DFT results

Formula & Symmetry & Method & Result \\
\hline
ZnTiW(PO4)3 & R3c & r2SCAN+U shifted to the HSE06 gap & n⊥c (λ = 589 nm) 1.87; refractive index nc at 589 nm 1.65 \\
Li5OsO6 & C2/m & r2SCAN shifted to the HSE06 gap & refractive index along the b axis at 589 nm 0.17; a-axis refractive index at 589 nm 1.50; n(589 nm, E ⊥ ab) 2.38 \\
Ni₂(SeO₃)F₂ & #62 & r2SCAN+U shifted to the HSE06 gap & a-axis refractive index at 589 nm 1.87; refractive index along the b axis at 589 nm 1.91; refractive index nc at 589 nm 1.79 \\
ScB₁₂H₁₂ & #15 & r2SCAN shifted to the HSE06 gap & RI at 589 nm (close to the ab-plane normal) 1.86; refractive index along the b axis at 589 nm 1.92; real part of the refractive index at 589 nm with the electric field 8° off the a axis 1.94 \\
AcO(OH) & #4 & r2SCAN shifted to the HSE06 gap & principal index of refraction at λ = 589 nm with vibration direction 27° from c 1.84; refractive index along the b axis at 589 nm 1.87; real part of the refractive index at 589 nm with the electric field 13° off the a axis 1.87 \\
P₁₁H₃ & #8 & r2SCAN+rVV10 shifted to the HSE06 gap & real part of the refractive index at 589 nm with the electric field 26° off the a axis 2.83; refractive index along the b axis at 589 nm 3.07; principal index of refraction at λ = 589 nm with vibration direction 55° from c 3.09 \\
K2LiAlH6 & R-3m & r2SCAN shifted to the HSE06 gap & n⊥c (λ = 589 nm) 1.79; refractive index nc at 589 nm 1.80 \\
AuSn₂SeS₃ & #166 & r2SCAN+rVV10 shifted to the HSE06 gap & n⊥c (λ = 589 nm) 3.90; refractive index nc at 589 nm 3.07 \\